With r²SCAN+U, we obtain for the strontium copper zinc fluoride SrCuZn₂F₈ (space group Cmmm, No. 65) an enthalpy of formation of -2.76 eV atom⁻¹.